Calculated properties

VZr2Si2 (#127) by MACE-MPA-0 (machine-learned potential) -> volume per atom 17.0 Å³/atom
BiYO3 (#148) by WC -> volume per atom 15.4 Å³/atom